First-principles data

Formula, Space group, Case, Functional, Peak n-type ZT at 600 K with the lattice thermal conductivity scaled from 300 K
SbS2, P21, -, "derived from AMSET without the carriers' screening of phonons (r²SCAN's bands fitted to HSE06's, with spin-orbit coupling), and from the phonons' Boltzmann equation (r²SCAN+rVV10)", 0.777
Bi2 Ca1 Te4, "R-3m, #166", -, "derived from AMSET without the carriers' screening of phonons (r²SCAN's bands fitted to HSE06's, with spin-orbit coupling), and from the phonons' Boltzmann equation (r²SCAN+rVV10)", 0.164
Ag2BeSnS4, I-42m, -, "derived from AMSET without the carriers' screening of phonons (r²SCAN's bands fitted to HSE06's, with spin-orbit coupling), and from the phonons' Boltzmann equation (r²SCAN)", 0.382
In1 S3 Sc1, "Cmc21, #36", -, "derived from AMSET without the carriers' screening of phonons (r²SCAN's bands fitted to HSE06's, with spin-orbit coupling), and from the phonons' Boltzmann equation (r²SCAN+rVV10)", 0.23
Ca1 Ga2 S4, "Cccm, #66", -, "derived from AMSET without the carriers' screening of phonons (r²SCAN's bands fitted to HSE06's, with spin-orbit coupling), and from the phonons' Boltzmann equation (r²SCAN)", 0.196
S2 Sc2 Se1, "Fddd, #70", "temperature: 600, bands: hse06, carriers: electrons, doping: 19", "derived from AMSET without the carriers' screening of phonons (r²SCAN's bands fitted to HSE06's, with spin-orbit coupling), and from the phonons' Boltzmann equation (r²SCAN+rVV10)", 0.204
wurtzite-stannite Cu2ZnGeS4, -, -, "derived from AMSET without the carriers' screening of phonons (r²SCAN's bands fitted to HSE06's, with spin-orbit coupling), and from the phonons' Boltzmann equation (r²SCAN)", 0.085
As1 S2, "P21, #4", -, "derived from AMSET without the carriers' screening of phonons (r²SCAN's bands fitted to HSE06's, with spin-orbit coupling), and from the phonons' Boltzmann equation (r²SCAN+rVV10)", 0.417
β-GaSe, -, -, "derived from AMSET without the carriers' screening of phonons (r²SCAN's bands fitted to HSE06's, with spin-orbit coupling), and from the phonons' Boltzmann equation (r²SCAN+rVV10)", 0.192
Br2 Na1 O4 Sb3, "Amm2, #38", -, "derived from AMSET without the carriers' screening of phonons (r²SCAN's bands fitted to HSE06's, with spin-orbit coupling), and from the phonons' Boltzmann equation (r²SCAN+rVV10)", 0.088
Hf1 Te3 Tl2, "P21/m, #11", -, "derived from AMSET without the carriers' screening of phonons (r²SCAN's bands fitted to HSE06's, with spin-orbit coupling), and from the phonons' Boltzmann equation (r²SCAN+rVV10)", 0.846
ordered Cd0.2Zn0.8Te, "P3m1, #156", -, "derived from AMSET without the carriers' screening of phonons (r²SCAN's bands fitted to HSE06's, with spin-orbit coupling), and from the phonons' Boltzmann equation (r²SCAN)", 0.077